DFT results

Crystal  Space group  Functional  Remark  Enthalpy of formation [eV atom⁻¹]
Cd2GeSiP4  I-4  DFT-LDA  -  -0.16
In5N2PAs2  Imm2, No. 44  SevenNet-0 (machine-learned potential)  -  0.03
FeNiSe4  C2/m  r²SCAN+rVV10  -  -0.29
ordered Ba2Zn0.75Hg0.25O3  P1, No. 1  GGA-PBEsol  -  -2.23
ordered AmAs0.25P0.75  Pm-3m, No. 221  GGA-PBEsol  -  -1.25
La3ZnIn2  P4/mmm, No. 123  BLYP  doubtful: it includes the strain energy of another functional's geometry  -0.41
MoPt2SeS4Te  P1, No. 1  rev-vdW-DF2  -  -0.38
ordered Hf1.5Ti0.5IrAl8  I4mm, No. 107  GGA-PBEsol  -  -0.49
Rb6AsBi  P-6m2, No. 187  SCAN+rVV10  -  -0.39
RuNiCu2  R3m, No. 160  SevenNet-0 (machine-learned potential)  -  0.14
yttrium monosilicide (YSi)  Cmcm, No. 63  MACE-MPA-0 (machine-learned potential)  -  -0.83
TaNb3N5  Cm, No. 8  MS1  doubtful: it includes the strain energy of another functional's geometry  -1.05
Ti2NbSn  Ama2  GGA-PBEsol  -  -0.31
CaTa2NbO8  Cm  r²SCAN  -  -3.06
ordered PtS0.75Se1.25  Cm, No. 8  rVV10  -  -0.39
ScZrRuIn  P4mm, No. 99  r²SCAN+SOC  doubtful: it includes the strain energy of another functional's geometry  -0.61